Task: estimate the DFT-HSE06 result for the Li_{As} defect in As2Se3 (C2/m, No. 12) (on the 4i site with 6 Se neighbours at a mean 2.68 Å).
Answer: shortest Li–Se bond length, q = 0 2.60 Å, off-center distance of the Li dopant, charge state 0 0.37 Å, shortest Li–Se bond length, q = -2 2.61 Å and off-center distance of the Li dopant, charge state -2 0.08 Å